Computed values

- SrMo2O7 in Cmc21: r²SCAN average volume per atom 14 Å^3/atom